Computed values

Q: What does DFT (PBEsol) give for TiIr (space group Cmmm) (+0.75% (001) biaxial strain)?
A: The lowest zone-center optical phonon frequency (negative if imaginary) is 98.97 cm-1.

Q: What does DFT (PBEsol) give for Nb3Ru (space group Fm-3m)?
A: The lowest zone-center optical phonon frequency (negative if imaginary) is 197.0 cm-1.

Q: What does DFT (r2SCAN) give for LaHgSbO (space group P4/nmm)?
A: The lowest zone-center optical phonon frequency (negative if imaginary) is 32.57 cm-1.

Q: What does MACE-MPA-0 (machine-learned potential) give for Sc2ZrN3 (space group Immm)?
A: The lowest zone-center optical phonon frequency (negative if imaginary) is 177.3 cm-1.

Q: What does hybrid DFT (HSE06) give for CaWO4 (space group I41/a) (+3% uniaxial strain along [001])?
A: The lowest zone-center optical phonon frequency (negative if imaginary) is 78.48 cm-1.

Q: What does rVV10 give for NbWSe3Te (space group P3m1)?
A: The lowest zone-center optical phonon frequency (negative if imaginary) is 19.31 cm-1.

Q: What does DFT (LDA) give for RuO4 (ruthenium tetroxide) (space group I-42m)?
A: The lowest zone-center optical phonon frequency (negative if imaginary) is 103.4 cm-1.

Task: estimate the PET-OMat-S (machine-learned potential) result for Sc3GaO (space group Pm-3m) (at the lattice parameters of Sc3FeO).
Answer: lowest zone-center optical phonon frequency (negative if imaginary) 122.6 cm-1